Compound & Space group & System & Theory & Remark & Result \\
\hline
monoclinic HfZrO & P21/c & substitutional vanadium impurity at the Zr site, 1 out of 8 & HSE06 hybrid DFT & - & density of states within about 0.4 eV of the Fermi level 0.269 states/eV per atom \\
cubic CrFeSi & F-43m & (110) facet, t_film = 16.8 Å & MS2 & doubtful: it includes the strain energy of another functional's geometry & surface energy 3.09 J/m2 \\
Hf3C2 & R-3m & (11-20) surface, 9.8 Å film & MS-PBEl & doubtful: it includes the strain energy of another functional's geometry & surface energy 2.86 J/m2 \\
trigonal Ba3SrTa2O9 & P-3m1 & substitutional Ge impurity at the Ta site (Ge_{Ta}), 1 out of 4 & r2SCAN meta-GGA & - & net spin moment of the cell 1 μB; largest spin moment on one atom 0.245 μB \\